Simulation summary

| Crystal | Symmetry | Theory | Minimum over directions of the r2SCAN phonon-limited resistivity ρ at 300 K [μΩ-cm] | Resistivity ratio of the least conductive to the most conductive direction at the r2SCAN level | ρph(77 K) from Ziman's formula with r2SCAN [μΩ-cm] | r2SCAN relative temperature coefficient of the electron-phonon resistivity, d(ln ρ)/dT, at 300 K [% per K] | Drude momentum relaxation time at T = 300 K calculated with r²SCAN [fs] | ħω_p (r²SCAN) [eV] |
|---|---|---|---|---|---|---|---|---|
| YRh₃C | Pm3̄m | r2SCAN meta-GGA | 25.03 | 1 | 4.05 | 0.38 | 50.9 | 1.96 |